Simulation summary

Q: What does DFT-HSE06 give for an As-for-In substitution (As_In) in Ti2InN MAX phase (dopant: As, 12.5%) (remark: doubtful: the cell isn't fully relaxed)?
A: The electronic density of states near the Fermi level (within about 0.4 eV) is 0.388 states/eV per atom.

Q: What does r2SCAN+rVV10 give for Fe11Ge5 in Pm-3m?
A: The electronic density of states near the Fermi level (within about 0.4 eV) is 0.715 states/eV per atom, the spin polarization ratio near the Fermi energy is -42.88 % and the largest atomic spin magnetic moment is 2.850 μB.

Q: What does MGGAC give for Ta2InSe2S2 in Cm?
A: The electronic density of states near the Fermi level (within about 0.4 eV) is 0.374 states/eV per atom.

Q: What does DFT-PBEsol give for an Y-for-Ca substitution (Y_Ca) (6-fold site) in Ca3Cu2 in P4/mbm (substituted fraction x = 1/18)?
A: The electronic density of states near the Fermi level (within about 0.4 eV) is 0.693 states/eV per atom.

Task: estimate the TM result for a Ti-for-Zr substitution (Ti_Zr) (next to 12 Al, 3 Y and 1 Zr) in YZr3Al8 in P3m1 (dopant: Ti, 11.1%).
Answer: electronic density of states near the Fermi level (within about 0.4 eV) 0.433 states/eV per atom

Q: What does DFT-PBEsol give for V4GaC3 in P63/mmc?
A: The electronic density of states near the Fermi level (within about 0.4 eV) is 0.405 states/eV per atom, the G_H is 176.9 GPa, the aggregate Young's modulus Y (VRH) is 426.2 GPa, the elastic stiffness coefficient c11 is 487.2 GPa, the elastic stiffness coefficient c12 is 121.4 GPa and the elastic stiffness coefficient c13 is 134.9 GPa.

Q: What does MS1 give for a Co-for-Pt substitution (Co_Pt) in PtAl5 in I4/mcm (substituted fraction x = 1/4) (remark: doubtful)?
A: The electronic density of states near the Fermi level (within about 0.4 eV) is 0.271 states/eV per atom.

Q: What does DFT-r2SCAN give for Pd2Mn3Ni2 in Fmm2 (remark: doubtful: it relaxed to a cell whose proportions differ from the given one's by over 8%)?
A: The electronic density of states near the Fermi level (within about 0.4 eV) is 0.807 states/eV per atom, the spin polarization ratio near the Fermi energy is -63.52 % and the largest atomic spin magnetic moment is 4.123 μB.

Task: estimate the DFT-r2SCAN result for an In-for-Sb substitution (In_Sb) in Ca2Pd6Sb3 in P31m (substituted fraction x = 1/9).
Answer: electronic density of states near the Fermi level (within about 0.4 eV) 0.391 states/eV per atom

Q: What does DFT-HSE06 give for an Ag-for-In substitution (Ag_In) (site 1 of 2) in Pd3InAs in P1 (substituted fraction x = 1/6)?
A: The electronic density of states near the Fermi level (within about 0.4 eV) is 0.311 states/eV per atom.

Task: estimate the DFT-r2SCAN result for a neutral B interstitial in MgZrPd in P31m (27-atom cell) (remark: doubtful: the average over energy may be far from the value at the Fermi level itself, and can even change the other way).
Answer: electronic density of states near the Fermi level (within about 0.4 eV) 0.720 states/eV per atom

Q: What does r2SCAN+SOC give for a neutral Ta-on-Si antisite defect (Ta_Si) in TaWSi in Pnma (periodic cell with 24 atoms)?
A: The electronic density of states near the Fermi level (within about 0.4 eV) is 0.513 states/eV per atom.

Q: What does DFT-HSE06 give for an O-for-B substitution (O_B) in CuAl2-type dichromium boride (dopant: O, 12.5%)?
A: The electronic density of states near the Fermi level (within about 0.4 eV) is 0.475 states/eV per atom.

Task: estimate the DFT (LDA) result for a neutral Ag-on-La antisite in LaAg5 in F-43m (24-atom cell).
Answer: electronic density of states near the Fermi level (within about 0.4 eV) 0.423 states/eV per atom

Task: estimate the DFT (LDA) result for Ca2CoC2N2 in Ibam.
Answer: electronic density of states near the Fermi level (within about 0.4 eV) 0.292 states/eV per atom

Q: What does r2SCAN+SOC give for Hg substituting for Al in Mg6ZnAl in P-6m2 (1 in 6)?
A: The electronic density of states near the Fermi level (within about 0.4 eV) is 0.332 states/eV per atom.

Q: What does DFT-r2SCAN give for a neutral missing Ir atom (V_Ir) in Ti2IrCo2PtAl2 in P-4m2 (periodic cell with 32 atoms)?
A: The electronic density of states near the Fermi level (within about 0.4 eV) is 0.318 states/eV per atom, the spin polarization ratio near the Fermi energy is 81.93 %, the total magnetization of the cell is 9 μB and the largest atomic spin magnetic moment is 1.530 μB.

Task: estimate the rSCAN result for La2Ag3CuAl4 in P-4m2.
Answer: electronic density of states near the Fermi level (within about 0.4 eV) 0.584 states/eV per atom

Q: What does DFT-HSE06 give for Cu8Ni4In3Sn in I4mm?
A: The electronic density of states near the Fermi level (within about 0.4 eV) is 0.325 states/eV per atom.

Q: What does optB86b-vdW give for Mg2Ir3Zn6 in C2/m?
A: The electronic density of states near the Fermi level (within about 0.4 eV) is 0.397 states/eV per atom.

Task: estimate the DFT-HSE06 result for a Zr-for-Nb substitution (Zr_Nb) (8-fold site) in Nb4Mo3Cr in P4/mmm (substituted fraction x = 1/16).
Answer: electronic density of states near the Fermi level (within about 0.4 eV) 0.687 states/eV per atom

Task: estimate the DFT-r2SCAN result for Y6Ni6Al2Ga in Immm.
Answer: electronic density of states near the Fermi level (within about 0.4 eV) 0.716 states/eV per atom and enthalpy of mixing ΔH_mix from the Immm end members Y2Ni2Ga and Y2Ni2Al -0.345 meV/atom

Task: estimate the DFT-r2SCAN result for As substituting for Al (site 1 of 2) in D022 NbAl3 in I4/mmm (1 in 27).
Answer: electronic density of states near the Fermi level (within about 0.4 eV) 0.213 states/eV per atom

Q: What does r2SCAN+D3(BJ) give for Ti3Ga in Pm-3n?
A: The electronic density of states near the Fermi level (within about 0.4 eV) is 1.223 states/eV per atom.

Q: What does DFT-PBEsol give for ordered Ba0.5Sr0.5PdGa in P-3m1?
A: The electronic density of states near the Fermi level (within about 0.4 eV) is 0.701 states/eV per atom.

Task: estimate the DFT-PBEsol result for a Sn-for-In substitution (Sn_In) in ordered In0.5Ga0.5P0.5Sb0.5 in P3m1 (dopant: Sn, 25%).
Answer: electronic density of states near the Fermi level (within about 0.4 eV) 0.269 states/eV per atom

Q: What does DFT-r2SCAN give for a neutral missing Al atom (V_Al) (site 2 of 3) in Hf2CoAl8 in P4/mmm (periodic cell with 33 atoms)?
A: The electronic density of states near the Fermi level (within about 0.4 eV) is 0.341 states/eV per atom.

Task: estimate the HSE12 result for a neutral Al-on-Sc antisite defect (Al_Sc) in CaScPt2Al in I-4m2 (periodic cell with 25 atoms).
Answer: electronic density of states near the Fermi level (within about 0.4 eV) 0.373 states/eV per atom

Task: estimate the rVV10 result for a Ni-for-Pt substitution (Ni_Pt) in Pt2B in P63/mmc (substituted fraction x = 1/16).
Answer: electronic density of states near the Fermi level (within about 0.4 eV) 0.536 states/eV per atom

Q: What does optB88-vdW give for Ta5Ru6Pt in Immm?
A: The electronic density of states near the Fermi level (within about 0.4 eV) is 0.632 states/eV per atom.

Q: What does DFT-PBEsol give for Al substituting for Ge in LaAu3Ge in P1 (1 in 7)?
A: The electronic density of states near the Fermi level (within about 0.4 eV) is 0.408 states/eV per atom.

Task: estimate the DFT-HSE06 result for a S-for-P substitution (S_P) in SrFe2P4 in I4/mmm (substituted fraction x = 1/16).
Answer: electronic density of states near the Fermi level (within about 0.4 eV) 0.365 states/eV per atom